rev-vdW-DF2 predicts that Si2H6/C54-TiSi2(131) (Si/Ti-terminated, axis convention a < b < c) has a minimum adsorbate–surface Si–Ti distance of 2.66 angstrom, a shortest Si(adsorbate)–Si(surface) bond length of 2.90 angstrom, a minimum adsorbate–surface H–Ti distance of 1.86 angstrom, a d_max(Si-H) within the adsorbate of 1.70 angstrom and an intramolecular Si–Si bond length of the adsorbed species of 2.40 angstrom.
rev-vdW-DF2 predicts that the SiBr2Cl/TiSi(210) adsorption system (Si-terminated surface, crystal axes chosen so that b < c < a) (remark: some starts fell apart, so it may be short-lived) has a minimum adsorbate–surface Si–Ti distance of 2.49 angstrom, a minimum adsorbate–surface Br–Ti distance of 2.65 angstrom, an intra-adsorbate Cl–Si bond length of 2.10 angstrom and an intra-adsorbate Si–Br bond length of 2.47 angstrom.
rev-vdW-DF2 predicts that SiCl2CH3 adsorbed on Si/Ti-terminated Ti5Si3(0001) (remark: the program warned about an electronic state) has a minimum adsorbate–surface Si–Ti distance of 2.56 angstrom, a minimum adsorbate–surface Cl–Ti distance of 2.59 angstrom, a d_max(C-H) within the adsorbate of 1.12 angstrom, an intra-adsorbate C–Si bond length of 1.89 angstrom and an intra-adsorbate Si–Cl bond length of 2.18 angstrom.